Simulation summary

As2Ba3Ca3P4 [P-62m, No. 189] by HSE06 → theoretical bandgap 0.72 eV
Tl2HgCl4 (thallium mercury chloride) [Pbam, No. 55] by HSE06 → theoretical bandgap 3.36 eV
LaAg7Al5 [Imm2] by r²SCAN → theoretical bandgap 0.00 eV
RbBiSe2 (rubidium bismuth selenide) [R-3m, No. 166] by HSE06 → theoretical bandgap 1.71 eV
Ba2SSe [R3m, No. 160] by HSE06 → theoretical bandgap 2.99 eV
BBa3S7V [Pnma, No. 62] by r2SCAN+rVV10 → theoretical bandgap 1.47 eV
As2Ba6NS [P2_1/c, No. 14] by HSE06 → theoretical bandgap 0.00 eV
Sn2OF2 [P21/m] by HSE06 → theoretical bandgap 2.11 eV
AsFrNiO4 [R-3, No. 148] by r2SCAN+U → theoretical bandgap 3.47 eV
CaCo3(CO3)4 [P1] by r2SCAN+U → theoretical bandgap 3.63 eV
Nb2AsS10 [P21212] by HSE06 → theoretical bandgap 1.81 eV
CaMnO7P2 [P-1, No. 2] by r2SCAN+U → theoretical bandgap 4.76 eV